DFT results

Task: estimate the r2SCAN meta-GGA result for Sr5Pt2Zn5 (C2/m).
Answer: theoretical E_gap 0.00 eV

Task: estimate the HSE06 hybrid DFT result for orthorhombic InLiNa4O4 (Pmmn).
Answer: theoretical E_gap 3.41 eV